hexagonal Pt₃U was studied in r²SCAN, where its saturation magnetic polarisation Js equals 0.31 T and its spin polarization of the density of states at the Fermi level equals 77 %.
MnCu₂S₃ (Fdd2, No. 43) was studied in r²SCAN, where its saturation magnetic polarisation Js equals 0.32 T and its spin polarization of the density of states at the Fermi level equals 91 %.
Within r²SCAN, BiTi₄Sb (I4mm, No. 107) is found to have a saturation magnetic polarisation Js of 0.17 T and a spin polarization of the density of states at the Fermi level of 38 %.
Within r²SCAN, ZrCoCe₂S₅ (Cmc2₁, No. 36) is found to have a saturation magnetic polarisation Js of 0.004 T and a spin polarization of the density of states at the Fermi level of 4 %.